First-principles data

a (100)-oriented H$_2$MnOCl$_2$ surface [Pnma, orthorhombic] (thickness t = 4.4 Å) was studied in r²SCAN, where its CBM depth below vacuum equals 2.77 eV. Within PBEsol, RhCrV$_4$ [P2/m, monoclinic] is found to have a volume of 12.7 Å3/atom.